{"formula": "tungsten silicide (WSi2)", "sg": "I4/mmm", "case": "N_i diffusion, rate-limiting transition state for 3D diffusion, N adjacent to 3 Si", "xc": "r2SCAN meta-GGA", "nearest N–Si separation [angstrom]": 1.67, "distance from N to the nearest ideal Si lattice site [angstrom]": 1.07, "jump length of N [angstrom]": 1.81}